Simulation summary

nitrogen incorporated in place of oxygen in an amorphous Ga-Zn-O network (Ga-to-Zn ratio of 5 to 1) (on a threefold-coordinated O site with Ga neighbors at 1.82, 1.84 and 1.95 Å in the pristine host) was studied in HSE06 (relaxed in HSE06) (remark: a learned potential made the glass; not checked against measurements, and a related check on crystals missed; one site in one model; may include the glass's own relaxation; includes a lasting rearrangement of the glass), where its effective electron correlation energy (U) equals -0.85 eV.

nitrogen incorporated in place of oxygen in an amorphous In-Zn-O network (In-to-Zn ratio of 1 to 3) (O site, originally CN = 4 with r(O–Zn) = 1.96, 1.96, 2.00, 2.05 Å) was studied in DD-PBE0 (remark: a learned potential made the glass; not checked against measurements, and a related check on crystals missed; a single hole may be bound too weakly; one site in one model), where its effective electron correlation energy (U) equals 0.28 eV.

interstitial O2 in an amorphous In–Ga–Zn oxide with atomic ratio In:Ga:Zn = 1:2:1 (site bordering a void, molecular O2 with S = 1 for q = 0, O–Zn bond length 2.37 Å, other O without metal bonds) was studied in r2SCAN (remark: a learned potential made the glass; not checked against measurements, and a related check on crystals missed; one site in one model; includes a lasting rearrangement of the glass), where its effective electron correlation energy (U) equals 0.26 eV.

Within DD-PBE0, nitrogen incorporated in place of oxygen in an amorphous In-Ga-O network (In-to-Ga ratio of 1 to 2) (O site originally coordinated by two Ga at 1.81 and 1.86 Å and one In at 2.06 Å) (remark: a learned potential made the glass; not checked against measurements, and a related check on crystals missed; a single hole may be bound too weakly; one site in one model) is found to have an effective electron correlation energy (U) of 0.60 eV.

a C dangling bond (backed by three Si, a C adatom over a second-layer C) near the interface of nitrided SiO2 on the polar faces of 4H-SiC (0.4 Å into the amorphous SiO2 from interface 1, the Si face, (0001), of 4H-SiC against nitrided SiO2) was studied in TASK (remark: one site in one model; the same calculation in HSE06 missed its lab check), where its Hubbard U of the defect level, U_eff, with q = 0 as the middle charge state equals 0.70 eV.

Within HSE06 (relaxed in HSE06), amorphous indium gallium oxide (In:Ga = 3:1 in atomic ratio) with interstitial oxygen (at a site where it rests at charge 0 as a peroxide ion, with O bonded to In at 2.16 Å, In at 2.25 Å, In at 2.45 Å, and O bonded to Ga at 2.01 Å, In at 2.10 Å) (remark: a learned potential made the glass; not checked against measurements, and a related check on crystals missed; one site in one model; a lower form of another sort isn't counted) is found to have an effective electron correlation energy (U) of -1.47 eV.

amorphous indium gallium oxide (In:Ga = 1:1 in atomic ratio) with interstitial oxygen (site relaxing to a peroxide at q = 0, first O: d(O–Ga) = 1.93, 1.94 Å, second O: d(O–Ga) = 1.98 Å, d(O–In) = 2.15 Å) was studied in DD-PBE0 (remark: a learned potential made the glass; not checked against measurements, and a related check on crystals missed; a single hole may be bound too weakly; one site in one model; includes a lasting rearrangement of the glass), where its effective electron correlation energy (U) equals -0.29 eV.

Within HISS, an As-vacancy defect near the Al2O3–In0.5Ga0.5As(001) (cation-terminated) interface (in In0.5Ga0.5As, 1.9 Å from Al2O3/In0.5Ga0.5As interface 2, lower cation-terminated In0.5Ga0.5As(001) face, site coordinated by 2 Ga and 2 In) (remark: one site in one model; includes a wider rearrangement of the stack; the same calculation in HSE06 missed its lab check) is found to have a Hubbard U of the defect level, U_eff, with q = 0 as the middle charge state of -0.08 eV and a Hubbard U of the defect level, U_eff, with q = -1 as the middle charge state of 0.90 eV.

interstitial H near the interface of Si4O5N2 on Si(001) (0.9 Å into the Si from interface 1, bonded to 1 N at charge +1, bonded to 1 Si at charge -1) was studied in r2SCAN (remark: one site in one model; a lower state of another sort isn't counted; its depth differs with its charge; the same calculation in HSE06 missed its lab check), where its Hubbard U of the defect level, U_eff, with q = 0 as the middle charge state equals -1.18 eV.

Within HISS, interstitial O2 in low-density a-InGaZnO4 (5.53 g/cm³) (site: beside a void, form at q = 0: triplet O2, metal bonds: none on either O) (remark: a learned potential made the glass; not checked against measurements, and a related check on crystals missed; one site in one model; includes a lasting rearrangement of the glass) is found to have an effective electron correlation energy (U) of 0.57 eV.

near-interfacial oxygen vacancy in the HfSiO4/Si(001) system (5.7 Å into amorphous HfSiO4 from interface 2, the lower (001) face of Si against HfSiO4, site bonded to 2 Si) was studied in TASK (remark: one site in one model; not converged with the cell's size; a lower structure may be missing; the same calculation in HSE06 missed its lab check), where its Hubbard U of the defect level, U_eff, with q = +1 as the middle charge state equals -1.29 eV.

Within HISS, a near-interface Ge dangling bond with three Ge back-bonds at GeO2/Ge(001) (at a depth of 0.8 Å in the Ge from interface 1) (remark: one site in one model; the same calculation in HSE06 failed its lab check on Si and SiC) is found to have a Hubbard U of the defect level, U_eff, with q = 0 as the middle charge state of 0.62 eV.

Within HSE06, an interstitial O2 molecule in amorphous In-Ga-Zn oxide (In:Ga:Zn = 2:1:2) (at a site beside a void where it rests at charge 0 as a triplet O2 molecule, with O bonded to no metal, and O bonded to Zn at 2.32 Å) (remark: a learned potential made the glass; not checked against measurements, and a related check on crystals missed; one site in one model; includes a lasting rearrangement of the glass) is found to have an effective electron correlation energy (U) of 0.11 eV.

self-trapped holes (a peroxide at charge +2) in amorphous In-Ga-Zn oxide (In:Ga:Zn = 3:2:1) (on atoms within a few Å of an O site at the top of the valence band, originally bonded to Zn at 1.90 Å, In at 2.08 Å, In at 2.10 Å) was studied in DD-PBE0 (remark: a learned potential made the glass; not checked against measurements, and a related check on crystals missed; a single hole may be bound too weakly; one site in one model), where its effective electron correlation energy (U) equals -0.56 eV.

Within HISS, amorphous indium gallium zinc oxide (In:Ga:Zn = 1:3:2 in atomic ratio) with interstitial oxygen (peroxide site, bond lengths at q = 0: O(1)–Ga 1.87 Å, O(1)–Zn 2.06 and 2.44 Å, O(2)–Zn 1.94 and 1.99 Å) (remark: a learned potential made the glass; not checked against measurements, and a related check on crystals missed; a single hole may be bound too weakly; one site in one model) is found to have an effective electron correlation energy (U) of -1.72 eV.

Within HSE06 (relaxed in HSE06), amorphous gallium zinc oxide (Ga:Zn = 1:5 in atomic ratio) with interstitial oxygen (site where the 0 charge state forms a peroxide anion, one O coordinated to three Zn at 2.03, 2.04 and 2.06 Å, the other to two Zn at 1.93 and 2.10 Å) (remark: a learned potential made the glass; not checked against measurements, and a related check on crystals missed; one site in one model) is found to have an effective electron correlation energy (U) of -0.43 eV.

Within HSE06, amorphous indium zinc oxide (In:Zn = 1:1 in atomic ratio) with interstitial oxygen (at a site where it rests at charge 0 as a peroxide ion, with O bonded to Zn at 2.04 Å, In at 2.19 Å, In at 2.21 Å, and O bonded to Zn at 2.16 Å, In at 2.23 Å) (remark: a learned potential made the glass; not checked against measurements, and a related check on crystals missed; a single hole may be bound too weakly; one site in one model) is found to have an effective electron correlation energy (U) of -0.16 eV.

Within DD-PBE0, substitutional N at the O site in a-InGaZnO with In:Ga:Zn = 4:1:1 (on a threefold-coordinated O site with In neighbors at 2.08, 2.12 and 2.13 Å in the pristine host) (remark: a learned potential made the glass; not checked against measurements, and a related check on crystals missed; a single hole may be bound too weakly; one site in one model) is found to have an effective electron correlation energy (U) of 1.16 eV.

Within HSE06 (relaxed in HSE06), N on O's site in amorphous In-Ga-Zn oxide (In:Ga:Zn = 2:1:3) (at an O site originally bonded to Ga at 1.86 Å, Zn at 1.99 Å, Zn at 2.07 Å, In at 2.24 Å) (remark: a learned potential made the glass; not checked against measurements, and a related check on crystals missed; one site in one model) is found to have an effective electron correlation energy (U) of -0.58 eV.

amorphous indium zinc oxide (In:Zn = 2:1 in atomic ratio) with interstitial oxygen (peroxide site, bond lengths at q = 0: O–In 2.11 and 2.23 Å on one end, O–Zn 1.97 Å and O–In 2.20 Å on the other) was studied in r2SCAN (remark: a learned potential made the glass; not checked against measurements, and a related check on crystals missed; a single hole may be bound too weakly; one site in one model), where its effective electron correlation energy (U) equals -0.40 eV.

oxygen interstitial near the interface between orthorhombic HfO2(100) and amorphous SiO2 (1.3 Å into the amorphous SiO2 from interface 1, bonded to 1 O + 1 Si at charge 0, bonded to 1 Hf + 1 Si at charge -2) was studied in HSE06 (remark: one site in one model; this method missed its lab check), where its Hubbard U of the defect level, U_eff, with q = -1 as the middle charge state equals -1.27 eV.

near-interface V_Ge in a SiO2/Si0.75Ge0.25(001) stack (Si0.75Ge0.25 strained to the Si lattice) (2.1 Å from interface 1 on the Si0.75Ge0.25 side, at a site with 1 Ge and 3 Si nearest neighbours) was studied in HISS (remark: one site in one model; the defect moves or rebonds away from this site; includes a wider rearrangement of the stack; a lower state of another sort isn't counted; the same calculation in HSE06 missed its lab check), where its Hubbard U of the defect level, U_eff, with q = 0 as the middle charge state equals 1.14 eV and its Hubbard U of the defect level, U_eff, with q = -1 as the middle charge state equals 0.00 eV.

N on O's site in amorphous In-Ga-Zn oxide (In:Ga:Zn = 3:1:1) (at an O site originally bonded to Ga at 2.00 Å, In at 2.19 Å, In at 2.32 Å, In at 2.34 Å) was studied in HSE06 (relaxed in HSE06) (remark: a learned potential made the glass; not checked against measurements, and a related check on crystals missed; one site in one model), where its effective electron correlation energy (U) equals -0.23 eV.

Within HSE06 (relaxed in HSE06), amorphous indium gallium zinc oxide (In:Ga:Zn = 1:3:6 in atomic ratio) with interstitial oxygen (at a site where it rests at charge 0 as a peroxide ion, with O bonded to Zn at 1.97 Å, In at 2.19 Å, and O bonded to Ga at 1.86 Å, Zn at 2.13 Å, Zn at 2.23 Å) (remark: a learned potential made the glass; not checked against measurements, and a related check on crystals missed; one site in one model; a lower form of another sort isn't counted) is found to have an effective electron correlation energy (U) of -0.99 eV.

substitutional N at the O site in a-InGaZnO with In:Ga:Zn = 2:3:1 (O site originally coordinated by two Ga at 1.84 and 1.85 Å and one In at 2.16 Å) was studied in r2SCAN (remark: a learned potential made the glass; not checked against measurements, and a related check on crystals missed; a single hole may be bound too weakly; one site in one model; the holes would rather be in the valence band), where its effective electron correlation energy (U) equals 1.08 eV.

Within HSE06, a vacant N site near the interface of Si3N4 on both polar faces of Al0.25Ga0.75N (amorphous Si3N4 on Al0.25Ga0.75N(000-1) (N face), interface no. 2, 1.4 Å from the interface into the Si3N4, site with 3 Si nearest neighbours) (remark: one site in one model; not converged with the cell's size; this method missed its lab check) is found to have a Hubbard U of the defect level, U_eff, with q = 0 as the middle charge state of -1.12 eV.

Within r2SCAN, O vacancy in the vicinity of the a-InGaZnO4/a-HfO2 interface (distance to interface 1 = 2.4 Å, in a-InGaZnO4, nearest neighbors 1 × Ga, 2 × In, 1 × Zn) (remark: one site in one model; includes a wider rearrangement of the stack; not converged with the cell's size; a lower structure may be missing; the same calculation in HSE06 missed its lab check) is found to have a Hubbard U of the defect level, U_eff, with q = +1 as the middle charge state of -1.01 eV.

Within HISS, hydrogen interstitial close to the amorphous Al2O3/amorphous SiO2 interface (1.5 Å from interface 2 in a-SiO2, bonded to 1 O for q = +1 and to 1 Al for q = -1) (remark: one site in one model; the H stays a proton, with its electrons on the stack's own atoms; the same calculation in HSE06 missed its lab check) is found to have a Hubbard U of the defect level, U_eff, with q = 0 as the middle charge state of -2.77 eV.

Within TASK, interstitial H near the interface of SiO2 on Si(111) (0.1 Å into the amorphous SiO2 from interface 2, bonded to 2 Si at charge +1, bonded to 1 Si at charge -1) (remark: one site in one model; the same calculation in HSE06 missed its lab check) is found to have a Hubbard U of the defect level, U_eff, with q = 0 as the middle charge state of -0.09 eV.

Within r2SCAN, near-interfacial nitrogen vacancy in the Si3N4/Si(001) system (interface 1, depth 2.1 Å into a-Si3N4, 3 silicon neighbors) (remark: one site in one model; the same calculation in HSE06 missed its lab check) is found to have a Hubbard U of the defect level, U_eff, with q = 0 as the middle charge state of 0.67 eV.

Within HSE06, a C dangling bond (backed by three Si) near the interface of Al2O3 on 4H-SiC(0001) (1.1 Å into the 4H-SiC from interface 2, the C face, (000-1), of 4H-SiC against Al2O3) (remark: one site in one model; this method failed its lab check) is found to have a Hubbard U of the defect level, U_eff, with q = 0 as the middle charge state of 1.38 eV.

a vacant O site near the interface of SiO2 on both polar faces of GaN (amorphous SiO2 on GaN(000-1) (N face), interface no. 2, 2.7 Å from the interface into the SiO2, site with 2 Si nearest neighbours) was studied in TASK (remark: one site in one model; not converged with the cell's size; the same calculation in HSE06 missed its lab check), where its Hubbard U of the defect level, U_eff, with q = +1 as the middle charge state equals -1.41 eV.